Calculated properties

Pb2NiZnY (space group I-4m2, #119) by HSE06 hybrid DFT → volume 22.2 Å³/atom
ordered Cd0.5Hg0.5TlCl (space group P-4m2, #115) by DFT-LDA → volume 26.5 Å³/atom
Zn4Nb3Hf (space group I4/mmm, #139) by r2SCAN meta-GGA → volume 16.3 Å³/atom
Zn3Cd3Se2Te4 (space group Cm, #8) by r2SCAN meta-GGA → volume 29.7 Å³/atom